Computed values

Calculations on a Nb–Ba defect pair (NbHf–BaHf) in monoclinic HfO2 (charge 0, spin 1/2, about C1 symmetry, nucleus: Hf with 7 O at 1.97 to 2.46 Å, 2.26 Å from the atom with the most spin) with r2SCAN on HSE06 geometries (remark: this charge is never the stable one) yield a net spin within the atom's Voronoi cell of -0.012 electrons.

With r2SCAN on HSE06 geometries, we obtain for As on Si's site next to Mg on Si's site in 4H-SiC (P63mc) (4H polytype, charge 0, spin 1/2, on the quasi-cubic site of Si and the quasi-cubic site of Si, about C1 symmetry, nucleus: C with 4 Si at 1.88 to 1.90 Å, 2.87 Å from the atom with the most spin, the lower in isotropic coupling's size of 2 such) a net spin within the atom's Voronoi cell of 0.062 electrons.